Computed values

[HSE06] Pb₂SeBr₂ [R3̄m]: theoretical band gap Eg = 2.00 eV